Calculated properties

## CsZn4SbP2 in R-3m
DFT-r2SCAN results
atomic volume: 23.6 Å³ per atom